First-principles data

La5Pd2Al in Fmmm, Sn substituting for Al, 1 in 4 / HSE12s / DOS within ~0.4 eV of EF: 0.957 states/eV per atom
cubic Mg2RhAu in Fm-3m / r2SCAN / DOS within ~0.4 eV of EF: 0.368 states/eV per atom
tetragonal Ti5Ni3 in P4/mmm / HISS / calculated band gap: 0.00 eV
orthorhombic Ca2LaRh in Cmcm, Ru atom occupying a Rh lattice site (Ru_Rh), 1-in-6 replacement / PBEsol / DOS within ~0.4 eV of EF: 0.743 states/eV per atom
tetragonal Mn8Co in I4/mmm / r2SCAN (remark: not the ground state; doubtful) / E_f: 0.50 eV atom⁻¹
tetragonal MgPd5Ag4(110) surface in P4/mmm, 8.9 Å slab / HISS / calculated band gap: 0.00 eV
tetragonal Cs2TlVSe4(100) surface in I-42m, 12.7 Å slab / WC / E_vac − E_CBM: 3.86 eV
monoclinic Zr2TiRuN4(010) surface in P21/m, 4.8 Å slab / r2SCAN / surface energy per unit area: 2.45 J/m²